- Hf12Ga3SiC8 [P31m], close pair: r2SCAN meta-GGA density of states within about 0.4 eV of the Fermi level 0.217 states/eV per atom, interaction energy of the pair (negative for attraction) -0.505 eV
- CIn₂Ni₆ [Fm3̄m, cubic], neutral V_In, 36-atom supercell: r²SCAN+rVV10 density of states within about 0.4 eV of the Fermi level 0.480 states/eV per atom